DFT results

Crystal & Symmetry & Case & Method & D(E) averaged from about 0.2 eV below to about 0.2 eV above E_F [states/eV per atom] \\
\hline
HfW2TiO8 & Cmmm & (010) surface, 10.3 Å film & revPBE & 0.534 \\